Computed values

| Compound | Space group | System | Method | Remark | Result |
|---|---|---|---|---|---|
| MoTiS₄ | - | 2D slab | DFT (PBEsol) | - | density of states within about 0.2 eV of the Fermi level 0.545 states/eV per atom |
| SnPtSe₄ | C2/m | - | r2SCAN+D3(BJ)-ATM | - | density of states within about 0.2 eV of the Fermi level 0.077 states/eV per atom |
| HgZnGaAs₂ | P2/m | - | DFT (PBEsol) | - | density of states within about 0.2 eV of the Fermi level 0.361 states/eV per atom |
| Au₄PbSiP₂Bi₂ | Amm2 | - | DFT (PBEsol) | - | density of states within about 0.2 eV of the Fermi level 0.357 states/eV per atom |
| CoNiRuSi₆ | Imm2 | - | DFT (r2SCAN) | - | density of states within about 0.2 eV of the Fermi level 0.311 states/eV per atom |
| AgF | - | 2D slab | DFT (PBEsol) | - | density of states within about 0.2 eV of the Fermi level 0.428 states/eV per atom; mean in-plane Young's modulus of the sheet 17.85 N/m |
| fluorite-type NiSi₂ | - | biaxial ε∥ = +3%, (001) plane | AM05 | - | density of states within about 0.2 eV of the Fermi level 0.294 states/eV per atom; mean Fermi velocity 6.541 10⁵ m/s; energy relative to the unstrained cell 10.54 meV/atom; mean in-plane stress, positive in tension 4.223 GPa |
| CdCu₂ | I4/mmm | lattice fixed to that of ScCu₂ | DFT (PBEsol) | - | density of states within about 0.2 eV of the Fermi level 0.298 states/eV per atom; mean Fermi velocity 12.25 10⁵ m/s |
| Fe3GaBi | R-3m | -1.6% biaxial strain in the (0001) plane | DFT (PBE) | - | density of states within about 0.2 eV of the Fermi level 0.543 states/eV per atom; spin polarisation near the Fermi level 11.82 %; largest spin moment on one atom 2.149 μB; energy relative to the unstrained cell 5.362 meV/atom; mean in-plane stress, positive in tension -3.656 GPa |
| Fe₂Co₃Pt₃ | P4mm | -1% [100] uniaxial strain | DFT (LDA) | - | density of states within about 0.2 eV of the Fermi level 0.886 states/eV per atom; spin polarisation near the Fermi level -26.67 %; largest spin moment on one atom 2.920 μB |
| TiVO₄ | Imm2 | - | vdW-DF | - | density of states within about 0.2 eV of the Fermi level 0.339 states/eV per atom; largest spin moment on one atom 1.000 μB |
| Ca₂BiNbO₆ | P4/mmm | - | DFT (PBE) | doubtful | density of states within about 0.2 eV of the Fermi level 0.129 states/eV per atom |
| Mn2PbP2 | P63/mmc | - | DFT (LDA) | - | density of states within about 0.2 eV of the Fermi level 0.591 states/eV per atom; spin polarisation near the Fermi level -35.91 %; largest spin moment on one atom 2.688 μB |
| NiZrP₂ | P4/nmm | - | DFT (PBE) | - | density of states within about 0.2 eV of the Fermi level 0.432 states/eV per atom |
| EuAu₂Sn | Fm-3m | biaxial ε∥ = +1.2%, (110) plane | DFT (PBEsol) | doubtful | density of states within about 0.2 eV of the Fermi level 1.050 states/eV per atom; spin polarisation near the Fermi level 65.49 % |
| ordered W₀.₅Mo₀.₅ | Cmmm | - | DFT (LDA) | - | density of states within about 0.2 eV of the Fermi level 0.536 states/eV per atom; mean Fermi velocity 8.130 10⁵ m/s; energy relative to the Cmm2 structure -2.95 meV/atom |
| KBiNb₂O₆ | I-42m | - | DFT (PBEsol) | - | density of states within about 0.2 eV of the Fermi level 0.326 states/eV per atom |
| HfVNb2N4 | Pmm2 | on the lattice of HfTiNb2N4 | DFT (r2SCAN) | - | density of states within about 0.2 eV of the Fermi level 0.429 states/eV per atom |
| PtCuAl₂ | P2/m | biaxial ε∥ = +3%, (001) plane | DFT (r2SCAN) | - | density of states within about 0.2 eV of the Fermi level 0.319 states/eV per atom; mean Fermi velocity 7.633 10⁵ m/s |
| TiWGe | P-62m | at 3 GPa | DFT (r2SCAN) | - | density of states within about 0.2 eV of the Fermi level 0.763 states/eV per atom |
| InPd₆Au | P4/mmm | - | DFT (r2SCAN) | - | density of states within about 0.2 eV of the Fermi level 0.872 states/eV per atom |
| Sn3In | Pm-3m | - | DFT (LDA) | - | density of states within about 0.2 eV of the Fermi level 0.544 states/eV per atom; mean Fermi velocity 9.246 10⁵ m/s |
| Mg2Pb | Fm-3m | - | DFT (PBE) | - | density of states within about 0.2 eV of the Fermi level 0.110 states/eV per atom; mean Fermi velocity 6.518 10⁵ m/s |
| Pt₂Ni₂SiGe₃ | Pm | - | DFT (PBEsol) | - | density of states within about 0.2 eV of the Fermi level 0.281 states/eV per atom |
| L12 MgAg3 | Pm-3m | - | LDA (VWN)+SOC | doubtful | density of states within about 0.2 eV of the Fermi level 0.281 states/eV per atom; mean Fermi velocity 12.53 10⁵ m/s |
| hexagonal MnNiGe | - | - | DFT (LDA) | - | density of states within about 0.2 eV of the Fermi level 0.724 states/eV per atom; spin polarisation near the Fermi level -14.75 %; largest spin moment on one atom 2.557 μB |
| ZrTiSi2 | Pmmm | at 9 GPa | DFT (PBE) | - | density of states within about 0.2 eV of the Fermi level 0.494 states/eV per atom; mean Fermi velocity 5.074 10⁵ m/s |
| FeCoNi | P3m1 | -1% [0001] uniaxial strain | DFT (LDA) | - | density of states within about 0.2 eV of the Fermi level 1.389 states/eV per atom; mean Fermi velocity 2.290 10⁵ m/s; spin polarisation near the Fermi level -46.86 %; largest spin moment on one atom 2.294 μB |
| Si₄GeC₂Sn | Pm | biaxial ε∥ = +3%, (100) plane | DFT (PBE) | - | density of states within about 0.2 eV of the Fermi level 0.237 states/eV per atom |
| VPtNi | Pmmm | - | WC | - | density of states within about 0.2 eV of the Fermi level 0.801 states/eV per atom |
| Zr₂Si₃C₃Sn₂ | P3m1 | at 2 GPa | optB88-vdW | - | density of states within about 0.2 eV of the Fermi level 0.539 states/eV per atom |
| WTiSi₂ | Imm2 | +0.5% [001] uniaxial strain | DFT (PBE) | - | density of states within about 0.2 eV of the Fermi level 0.361 states/eV per atom; mean Fermi velocity 5.230 10⁵ m/s |